Crystal & Symmetry & Case & Theory & Remark & Result \\
\hline
C-type O$_3$Sc$_2$ & - & Mo substituting for Sc (Mo$_\text{Sc}$), at the 8a Wyckoff position with 6 O nearest neighbours, average distance 2.12 Å & HSE06 & - & distance from the Mo atom to its nearest neighbour, O (charge 0) 2.13 Å; displacement of the Mo atom from the lattice site (charge 0) 0.00 Å; distance from the Mo atom to its nearest neighbour, O (charge -1) 2.15 Å; displacement of the Mo atom from the lattice site (charge -1) 0.15 Å \\
tetragonal OSn & - & Mo substituting for Sn (Mo$_\text{Sn}$) & HSE06 & - & distance from the Mo atom to its nearest neighbour, O (charge +1) 1.95 Å; displacement of the Mo atom from the lattice site (charge +1) 0.34 Å; distance from the Mo atom to its nearest neighbour, O (charge 0) 2.08 Å; displacement of the Mo atom from the lattice site (charge 0) 0.45 Å \\
rutile O$_2$Sn & P4$_2$/mnm, No. 136 & interstitial Mo atom (Mo$_\text{i}$) & r2SCAN & the guest may have taken a host atom's site & distance from the Mo atom to its nearest neighbour, O (charge +6) 1.76 Å; distance from the Mo atom to its nearest neighbour, O (charge +5) 1.84 Å; distance from the Mo atom to its nearest neighbour, O (charge +4) 1.89 Å \\
Si2ON2 & Cmc21 & interstitial Mo & HSE06 & - & distance from the Mo atom to its nearest neighbour, O (charge +3) 2.08 Å; distance from the Mo atom to its nearest neighbour, O (charge +2) 2.19 Å; distance from the Mo atom to its nearest neighbour, O (charge +1) 2.31 Å; distance from the Mo atom to its nearest neighbour, N (charge 0) 2.22 Å; distance from the Mo atom to its nearest neighbour, N (charge -1) 2.21 Å; distance from the Mo atom to its nearest neighbour, N (charge -3) 2.23 Å \\
alpha-Ga$_2$O$_3$ & R-3c, No. 167 & interstitial Mo atom (Mo$_\text{i}$) & HSE06 & this charge state isn't settled & distance from the Mo atom to its nearest neighbour, O (charge +2) 2.09 Å \\
yttrium aluminum garnet (Al$_5$O$_{12}$Y$_3$) & - & Mo substituting for Y (Mo$_\text{Y}$) & DD-RSH-CAM & - & distance from the Mo atom to its nearest neighbour, O (charge 0) 2.12 Å; displacement of the Mo atom from the lattice site (charge 0) 0.08 Å; distance from the Mo atom to its nearest neighbour, O (charge -1) 2.25 Å; displacement of the Mo atom from the lattice site (charge -1) 0.01 Å \\
Pb2ZrTiO6 & R3m & interstitial Mo & r2SCAN & this charge state isn't settled & distance from the Mo atom to its nearest neighbour, O (charge 0) 2.15 Å; distance from the Mo atom to its nearest neighbour, O (charge -1) 2.15 Å \\
ferroelectric LiNbO$_3$ & - & Mo substituting for Nb (Mo$_\text{Nb}$) & HSE06 & - & distance from the Mo atom to its nearest neighbour, O (charge +1) 1.77 Å; displacement of the Mo atom from the lattice site (charge +1) 0.01 Å; distance from the Mo atom to its nearest neighbour, O (charge 0) 1.77 Å; displacement of the Mo atom from the lattice site (charge 0) 0.06 Å; distance from the Mo atom to its nearest neighbour, O (charge -1) 1.91 Å; displacement of the Mo atom from the lattice site (charge -1) 0.11 Å \\